According to r2SCAN, La$_{2}$Pd$_{3}$AgSn$_{4}$ (P-4m2) has a number of 4d electrons per silver atom in filled states of 9.7, an occupied Ag 4d band center relative to the Fermi level of -5.24 eV, a number of 5s electrons per tin atom in filled states of 1.4, an occupied Sn 5s band center relative to the Fermi level of -7.64 eV, a number of 5p electrons per tin atom in filled states of 2.8 and an occupied Sn 5p band center relative to the Fermi level of -2.78 eV.
At the r2SCAN level, Ta3Fe7NiPt (P3m1) shows a Drude plasma frequency of 1.40 eV, an rms band velocity at the Fermi level of 0.96 ×10⁵ m/s, a resistivity–mean free path product (ρλ) of 26.5 ×10⁻¹⁶ Ω m², a smallest intraband plasma frequency of 1.23 eV, a largest principal plasma frequency of 1.48 eV and a resistivity–mean free path product along the best axis of 24.0 ×10⁻¹⁶ Ω m².